At the HSE06 level, gallium vanadate (space group I-4) shows a calculated E_g^dir of 5.51 eV, a D_calc of 2.50 g/cc and an energy above the lowest-energy combination of other phases of -23 meV atom⁻¹.
According to r2SCANh, chalcopyrite MgSnAs2 (space group I-42d) has a calculated E_g^dir of 1.45 eV, a calculated band gap with SOC of 1.37 eV, a D_calc of 4.43 g/cc and an energy above the lowest-energy combination of other phases of -44 meV atom⁻¹.